According to DFT (PBEsol), CsIBr2 (space group R-3m) has an E_form of -1.2 eV atom⁻¹. At the DFT (PBEsol) level, Bi4As2TeSe3 (space group Cm, monoclinic) shows an E_form of -0.2 eV atom⁻¹.